Relaxed structures from a DFT study of the aqueous cleavage of the Si-N bond of SiF3-NHSiH3 (a cluster model of silicon nitride) by H2SO4; 3 further explicit waters, its parts already together

They can include metastable forms and fragments. Learned potentials proposed many of the starting structures.

An intermediate (3 F, 12 H, 1 N, 7 O, 1 S and 2 Si atoms, singlet), relaxed in B3LYP-D4 in a continuum of water:
26
pbc="F F F"
F -1.271 -0.044 -0.191
Si 0.007 -1.145 -0.135
F 1.374 -2.07 0.011
F -0.803 -2.252 -1.063
N -0.715 -1.919 1.468
Si -2.155 -1.13 2.258
O 0.042 2.214 -1.887
S -0.416 2.992 -0.731
O -1.95 2.586 -0.501
O 0.296 2.605 0.497
O -0.47 4.415 -0.953
O 3.244 -0.461 -2.016
O 0.715 -0.32 -1.578
O 0.839 0.113 0.99
H 0.044 -1.992 2.159
H -1.793 0.266 2.555
H -3.29 -1.261 1.33
H -2.396 -1.892 3.502
H 1.797 0.007 1.125
H -2.002 1.616 -0.357
H 3.471 -1.133 -2.679
H 3.569 0.376 -2.387
H 0.447 0.631 -1.748
H 1.719 -0.4 -1.754
H 0.646 1.094 0.832
H -0.949 -2.898 1.252

An intermediate (3 F, 12 H, 1 N, 7 O, 1 S and 2 Si atoms, singlet), relaxed in B3LYP-D4 in a continuum of water:
26
pbc="F F F"
F -0.478 0.754 0.637
Si -1.217 -0.735 0.26
F -1.88 -2.218 -0.132
F -2.665 -0.203 0.911
N -0.683 -1.396 1.989
Si 0.971 -2.122 2.188
O -0.346 1.802 -2.523
S 0.286 2.927 -1.82
O -0.564 3.154 -0.487
O 1.649 2.585 -1.391
O 0.193 4.189 -2.51
O 2.305 0.12 -0.882
O -1.789 -0.048 -1.388
O 0.295 -1.192 -0.495
H -1.389 -2.085 2.282
H 1.05 -3.308 1.318
H 1.96 -1.081 1.861
H 1.073 -2.51 3.612
H 1.377 -0.465 -0.703
H -0.591 2.315 0.042
H 2.826 0.12 -0.059
H 2.056 1.082 -1.078
H -1.217 0.647 -1.842
H -2.705 0.279 -1.403
H 0.274 -1.984 -1.051
H -0.792 -0.626 2.663

An intermediate (3 F, 12 H, 1 N, 7 O, 1 S and 2 Si atoms, singlet), relaxed in B3LYP-D4 in a continuum of water:
26
pbc="F F F"
F 2.6 0.956 -0.444
Si 1.728 -0.073 0.538
F 2.385 0.529 1.942
F 2.817 -1.318 0.429
N 0.322 1.24 0.677
Si 0.516 2.829 -0.18
O 0.179 -3.039 0.139
S -0.07 -2.479 1.46
O -1.585 -2.146 1.587
O 0.61 -1.133 1.58
O 0.25 -3.322 2.576
O -2.234 -0.185 0.099
O -1.112 0.062 -2.387
O 0.931 -0.771 -0.99
H -0.6 0.828 0.44
H 0.601 2.559 -1.626
H -0.706 3.601 0.134
H 1.709 3.499 0.366
H 0.193 -0.344 -1.53
H -1.885 -1.392 0.943
H -2.035 -0.179 -0.867
H -3.139 0.148 0.204
H -1.272 -0.538 -3.134
H -1.115 0.957 -2.765
H 0.678 -1.721 -0.875
H 0.233 1.433 1.683

An intermediate (3 F, 12 H, 1 N, 7 O, 1 S and 2 Si atoms, singlet), relaxed in B3LYP-D4 in a continuum of water:
26
pbc="F F F"
F -2.703 0.802 -1.914
Si -2.12 0.936 -0.417
F -1.616 2.391 0.077
F -3.624 1.174 0.242
N -1.919 -0.587 0.571
Si -1.249 -2.091 -0.244
O 1.479 0.202 -2.349
S 0.611 1.326 -1.768
O 0.017 2.044 -2.862
O 1.385 2.106 -0.825
O -0.461 0.543 -0.99
O 2.258 0.599 1.393
O -0.132 -0.106 2.558
O 2.843 -1.036 -0.698
H -2.804 -0.808 1.046
H 0.206 -2.09 -0.04
H -1.899 -3.211 0.466
H -1.644 -2.048 -1.663
H 2.069 -0.347 -1.617
H -1.235 -0.361 1.369
H 2.956 0.955 1.964
H 2.029 1.317 0.766
H -0.408 0.616 3.144
H 0.74 0.176 2.188
H 2.484 -1.93 -0.573
H 2.738 -0.576 0.175

An intermediate (3 F, 12 H, 1 N, 7 O, 1 S and 2 Si atoms, singlet), relaxed in B3LYP-D4 in a continuum of water:
26
pbc="F F F"
F -3.402 -0.631 0.233
Si -2.009 0.12 0.604
F -2.816 1.43 1.23
F -1.345 -0.224 2.064
N -1.09 -1.45 -0.076
Si -1.56 -2.1 -1.712
O 3.042 -0.4 -2.24
S 2.107 0.176 -1.303
O 1.765 -0.734 -0.185
O 0.764 0.331 -2.143
O 2.464 1.508 -0.82
O 1.621 2.47 1.631
O 1.414 0.087 2.274
O -1.163 1.025 -0.5
H -0.067 -1.28 -0.049
H -0.365 -2.759 -2.275
H -2.004 -0.967 -2.541
H -2.649 -3.065 -1.471
H 2.327 2.962 2.081
H 1.495 1.144 2.12
H 1.95 2.294 0.717
H -1.345 1.978 -0.5
H 0.468 -0.106 2.454
H -1.233 -2.202 0.612
H 0.026 0.69 -1.563
H 1.604 -0.299 1.356
